Simulation summary

We ran rev-vdW-DF2 on ring-closed CCCHCHCH adsorbed on the silicon-terminated (10-12) face of NbSi2 (remark: the surface itself rearranges) and found that its minimum bond length from adsorbed-species carbon to surface silicon is 1.87 Å, its minimum bond length from adsorbed-species carbon to surface niobium is 2.29 Å, its length of the longest C-C bond within the adsorbed species is 1.48 Å and its d_C–H of the adsorbed species is 1.09 Å.
When CH3CH(CH)NCHCH on the Ni/Si-terminated NiSi(010) surface (b < a < c setting) is calculated with rev-vdW-DF2, the minimum bond length from adsorbed-species carbon to surface silicon is 1.84 Å, the minimum bond length from adsorbed-species carbon to surface nickel is 2.09 Å, the minimum bond length from adsorbed-species nitrogen to surface silicon is 1.81 Å, the length of the longest C-C bond within the adsorbed species is 1.53 Å and the longest intra-adsorbate C-N bond length is 1.48 Å.
When CH3CHC on Si-terminated Mo3Si(110) is calculated with rev-vdW-DF2, the minimum bond length from adsorbed-species carbon to surface silicon is 1.86 Å, the minimum bond length from adsorbed-species carbon to surface molybdenum is 2.15 Å, the length of the longest C-C bond within the adsorbed species is 1.51 Å and the d_C–H of the adsorbed species is 1.10 Å.
We ran rev-vdW-DF2 on chain-C6 adsorbed on Si-terminated TaSi2(10-12) (chain-C6: a chain of bare carbon atoms) and found that its minimum bond length from adsorbed-species carbon to surface silicon is 1.84 Å, its minimum bond length from adsorbed-species carbon to surface tantalum is 2.20 Å and its length of the longest C-C bond within the adsorbed species is 1.47 Å.
When CH3C(CH2)CH3 on tetragonal MoSi2(112) with Si termination is calculated with rev-vdW-DF2, the minimum bond length from adsorbed-species carbon to surface silicon is 1.94 Å and the length of the longest C-C bond within the adsorbed species is 1.55 Å.
We ran rev-vdW-DF2 on CH3CHC adsorbed on Si-terminated TiSi(210) (axes b < c < a) and found that its minimum bond length from adsorbed-species carbon to surface silicon is 1.90 Å, its minimum bond length from adsorbed-species carbon to surface titanium is 2.08 Å, its length of the longest C-C bond within the adsorbed species is 1.50 Å and its longest intra-adsorbate C-H bond length is 1.11 Å.
When CH3C(CH)NCCH2 on Si-terminated CoSi2(111) is calculated with rev-vdW-DF2, the minimum bond length from adsorbed-species carbon to surface silicon is 1.92 Å, the minimum bond length from adsorbed-species carbon to surface cobalt is 2.01 Å, the minimum bond length from adsorbed-species nitrogen to surface silicon is 1.87 Å, the length of the longest C-C bond within the adsorbed species is 1.50 Å and the longest intra-adsorbate C-N bond length is 1.44 Å.
We ran r2SCAN+rVV10 on CH2 adsorbed on α-quartz SiO2(0001) with 9.7 geminal silanols per nm² (coverage 0.70 per nm², intact) (remark: at best metastable, as a reacted form is lower in r2SCAN+rVV10) and found that its min. d(C–Si), adsorbate C to surface Si is 2.06 Å, its min. d(C–O), adsorbate C to surface O is 1.58 Å and its largest change in C-H bond length on adsorption is 0.009 Å.
When CCN adsorbed on Si-terminated MnP-type RhSi(011) (axes b < a < c) is calculated with rev-vdW-DF2, the minimum bond length from adsorbed-species carbon to surface silicon is 1.85 Å, the minimum bond length from adsorbed-species carbon to surface rhodium is 2.18 Å, the minimum bond length from adsorbed-species nitrogen to surface silicon is 1.87 Å, the r(C–C) within the adsorbate is 1.34 Å and the d_C–N of the adsorbed species is 1.23 Å.
We ran r2SCAN+rVV10 on C2H4 on an unpassivated Si(100) wafer surface, p(2×2) with buckled dimers (molecularly adsorbed at 0.85 per nm²) and found that its min. d(C–Si), adsorbate C to surface Si is 1.93 Å, its largest-magnitude change in C-C bond length on adsorption (signed) is 0.235 Å and its largest change in C-H bond length on adsorption is 0.009 Å.
When C6H6 adsorbed on Si-terminated tetragonal WSi2(112) is calculated with rev-vdW-DF2, the minimum bond length from adsorbed-species carbon to surface silicon is 2.01 Å and the length of the longest C-C bond within the adsorbed species is 1.49 Å.
When C2H2 on the bare (001) surface of TiSi2 in the C54 structure (molecularly adsorbed at 0.64 per nm²) is calculated with optB88-vdW (remark: the thin slab distorts; the surface is metastable, as it has a lower form), the min. d(C–Si), adsorbate C to surface Si is 1.87 Å.